Simulation summary

GW (G0W0 from r2SCAN) run on orthorhombic MgCd2SnO4 in Amm2, neutral Cd antisite on the Mg site, 32-atom cell (remark: doubtful: a label or description may not fit the structure that was computed) finished: calculated width of the largest electronic gap close to E_F = 1.332 eV
LDA run on monoclinic Mg4Zn4S7Se in Pm finished: calculated width of the largest electronic gap close to E_F = 1.925 eV, calculated energy of the lowest unoccupied state relative to the highest occupied state = 1.925 eV